When chalcopyrite silver indium telluride is calculated with PBE0, the theoretical direct band gap is 1.58 eV. Experimentally, it has a smallest direct gap of 1.12 eV (300 K, absorption).

When beta-germanium(IV) nitride is calculated with HSEsol, the theoretical direct band gap is 3.89 eV.